DFT results

At the DFT (r2SCAN) level, V$_2$NiP$_3$ in C2/m shows a shortest Ni–P distance of 2.27 Å and a shortest V–P distance of 2.34 Å.

According to r2SCAN+rVV10, Te$_2$I in Pnma has a nearest-neighbour Te–Te distance of 2.87 Å and a shortest Te–I distance of 3.09 Å.

At the r2SCAN+U level, trigonal CrAmTeO6 in P-31c shows a shortest Te–O distance of 1.93 Å, a shortest Cr–O distance of 1.99 Å and a shortest Am–O distance of 2.39 Å.

According to DFT (r2SCAN), Ir$_3$PtCu$_2$B$_3$ in Amm2 has a shortest Ir–B distance of 2.10 Å, a shortest Pt–B distance of 2.24 Å and a nearest-neighbour Cu–Cu distance of 2.44 Å.

At the DFT (r2SCAN) level, Na$_2$Cr$_2$SiSe$_6$ in C2/m shows a shortest Si–Se distance of 2.45 Å, a shortest Cr–Se distance of 2.54 Å and a shortest Na–Se distance of 2.97 Å.

At the r2SCAN+U level, Ba$_3$LaFe$_2$O$_9$ in P-3m1 shows a shortest Fe–O distance of 1.87 Å, a shortest La–O distance of 2.31 Å and a shortest Ba–O distance of 2.78 Å.

According to DFT (r2SCAN), SrAg$_2$PuF$_8$ in Pmmm has a shortest Pu–F distance of 2.21 Å, a shortest Ag–F distance of 2.39 Å and a shortest Sr–F distance of 2.43 Å.

According to DFT (r2SCAN), La$_8$PdSn$_2$ in C2/m has a shortest La–Pd distance of 3.07 Å and a shortest La–Sn distance of 3.31 Å.

According to DFT (r2SCAN), Pd$_2$Ag$_3$Au in P-3m1 has a shortest Pd–Au distance of 2.81 Å and a shortest Pd–Ag distance of 2.83 Å.

According to DFT (r2SCAN), KTeOF$_3$ in P2$_1$ has a shortest Te–O distance of 1.80 Å, a shortest Te–F distance of 1.93 Å and a shortest K–F distance of 2.64 Å.

At the DFT (r2SCAN) level, Mn5Co4Ru in P4/mmm shows a shortest Mn–Co distance of 2.46 Å and a shortest Mn–Ru distance of 2.59 Å.

According to r2SCAN+rVV10, C$_{16}$H$_{13}$NO$_2$ in P-1 has a shortest C–H distance of 1.08 Å, a shortest C–N distance of 1.29 Å, a shortest C–O distance of 1.36 Å and a nearest-neighbour C–C distance of 1.37 Å.

At the DFT (r2SCAN) level, Cr$_2$GeS$_4$ in Fd-3m shows a shortest Cr–S distance of 2.43 Å and a shortest Ge–S distance of 2.48 Å.

At the DFT (r2SCAN) level, Ca$_3$Si$_4$ in Immm shows a nearest-neighbour Si–Si distance of 2.38 Å and a shortest Ca–Si distance of 3.06 Å.

According to r2SCAN+rVV10, Eu$_2$GeSe$_4$ in P2$_1$/m has a shortest Ge–Se distance of 2.35 Å and a shortest Eu–Se distance of 3.06 Å.

According to r2SCAN+U, Ca$_3$Fe$_4$V$_6$O$_{24}$ in P-1 has a shortest V–O distance of 1.63 Å, a shortest Fe–O distance of 1.89 Å and a shortest Ca–O distance of 2.22 Å.